Computed values

| crystal | space group | case | functional | remark | result |
|---|---|---|---|---|---|
| amorphous SiO2 with 4.1 OH groups/nm² | - | N atom (in C6H18N3Sn; bonded to 2 C and Sn; one of 3 alike) of the adsorbed product of the step O-H* + Sn(NMe2)4 → O-Sn(NMe2)3* + HNMe2, adsorption density 0.69 nm⁻² | HSE06 ΔSCF on r2SCAN+rVV10 geometries | its lab check passed, but had no case like this; one small patch, and a learned potential made the glass; the surface is metastable, as it has a lower form; the product may have lower forms | core-level N 1s binding energy (from the vacuum level of the adsorbate-free surface, calibrated to one measured line) 404.04 eV |
| decomposition of surface-bound CH2 to surface-bound CH and hydrogen adatom on Rh(100) | - | - | r2SCAN+rVV10//rev-vdW-DF2 | the same calculation in rev-vdW-DF2 missed its lab check | activation barrier from the adsorbed reactant 0.02 eV |
| 4H-SiC | P63mc | B on C's site next to Be on Si's site, 4H polytype, charge -2, spin 1/2, on the hexagonal site of Si and the quasi-cubic site of C, about Cs symmetry, nucleus: Si with 3 C at 1.89 to 1.91 Å and 1 B at 1.91 Å, 1.91 Å from the atom with the most spin, mean of 2 alike | DD-PBE0 on HSE06 geometries | - | net spin on the atom (in its Voronoi cell) 0.020 electrons |
| V_O with added S near the a-Al2O3/a-InGaZn4O7 interface | - | a-Al2O3 side of interface 1, d = 0.1 Å | DFT-HSE06 | one site in one model; a nearby site is lower; a lower state of another sort isn't counted; a lower structure may be missing; the defect moves or rebonds away from this site; its depth differs with its charge; not checked against measurements | binding energy (positive if bound) relative to a free S atom (Fermi level at the VBM of amorphous InGaZn4O7) 6.09 eV |